Within DFT (r2SCAN), monoclinic Al$_3$AgLa$_2$ [Cm] is found to have a 400–700 nm absorption cross section per volume of a sphere in water in the small-particle limit of 15 μm²/μm³ and a 700–1350 nm absorption cross section per volume of a sphere in water in the small-particle limit of 4.6 μm²/μm³.
Within r2SCAN with spin–orbit coupling, MnCr2O4 [Fd-3m] is found to have an orbital magnetic moment of chromium with spins along the a axis of -0.025 μ_B.
tetragonal Cu$_{11}$Sr [I4$_1$/amd] was studied in DFT (r2SCAN), where its calculated bandgap energy equals 0.0 eV.
orthorhombic PaBaS$_3$ [Pnma] was studied in r2SCAN+rVV10, where its E$_{hull}$ equals 12 meV per atom, its cohesive energy (E$_{coh}$) equals 5.84 eV per atom, its ρ equals 5.38 g cm⁻³ and its ΔE$_f$ with SOC equals -2.174 eV per atom.
rhombohedral Al$_4$AuMgGe$_2$ [R-3m] was studied in DFT (r2SCAN), where its real part of the dielectric constant at a wavelength of 633 nm equals 16 and its Im(ε) at 633 nm equals 12.
Pb2Rh2O7 [Fd-3m] was studied in DFT (r2SCAN), where its avg. Bader charge (Pb) equals 1.85 e, its avg. Bader charge (Rh) equals 1.60 e and its avg. Bader charge (O) equals -0.98 e.
Within DFT (r2SCAN), Sr2HoRuO6 [P21/c] is found to have an electron density-of-states effective mass of 1.9 m₀, a conduction-band effective DOS at 300 K of 6.7e+19 per cm³, an energy separation to the next conduction band of the same spin of 0.36 eV, an effective mass of holes of 3.4 m₀, a density-of-states mass m$_d$* for holes of 4.9 m₀ and a valence band effective density of states N$_v$ at 300 K of 2.8e+20 per cm³.
monoclinic Ga$_3$NiSr$_3$ [C2/m] was studied in DFT (r2SCAN), where its Sr 4d partial density of states at the Fermi level per eV per Sr atom equals 0.44, its Ni 3d partial density of states at the Fermi level per eV per Ni atom equals 0.54, its Ga 4s partial density of states at the Fermi level per eV per Ga atom equals 0.026 and its Ga 4p partial density of states at the Fermi level per eV per Ga atom equals 0.70.